First-principles data

formula & symmetry & method & result \\
\hline
hexagonal LaAlSn & P$\bar{6}$m2 & r²SCAN & interband ε2 (3 eV) 15; interband ε2 (5 eV) 8.1 \\
hexagonal Zr$_6$SnSb$_2$ & P$\bar{6}$2m & r²SCAN & interband ε2 (0.5 eV) 42; interband ε2 (0.75 eV) 42; interband ε2 (1 eV) 31; interband ε2 (1.25 eV) 37; interband ε2 (1.5 eV) 40; interband ε2 (2 eV) 18 \\
SrPd9Sb2 & I41/amd & r²SCAN & interband ε2 (3 eV) 10; interband ε2 (5 eV) 3.8 \\
tetragonal VW$_4$Si$_{10}$ & I4/mmm & r²SCAN & interband ε2 (3 eV) 20; interband ε2 (5 eV) 25 \\
orthorhombic FeCo$_7$ & Immm & r²SCAN & interband ε2 (0.5 eV) 48; interband ε2 (0.75 eV) 24; interband ε2 (1 eV) 16; interband ε2 (1.25 eV) 8.5; interband ε2 (1.5 eV) 5.9; interband ε2 (2 eV) 11 \\
orthorhombic Y$_5$Ru$_2$Te$_2$ & Cmce & r2SCAN+rVV10 & interband ε2 (0.5 eV) 44; interband ε2 (0.75 eV) 33; interband ε2 (1 eV) 26; interband ε2 (1.25 eV) 18; interband ε2 (1.5 eV) 15; interband ε2 (2 eV) 15 \\
rhombohedral Ca$_2$PdSi & R3m & r2SCAN+rVV10 & interband ε2 (3 eV) 3.7; interband ε2 (5 eV) 5.1 \\
rhombohedral BaZrAs$_2$ & R$\bar{3}$m & r2SCAN+rVV10 & interband ε2 (0.5 eV) 3.1; interband ε2 (0.75 eV) 7.0; interband ε2 (1 eV) 17; interband ε2 (1.25 eV) 19; interband ε2 (1.5 eV) 16; interband ε2 (2 eV) 12 \\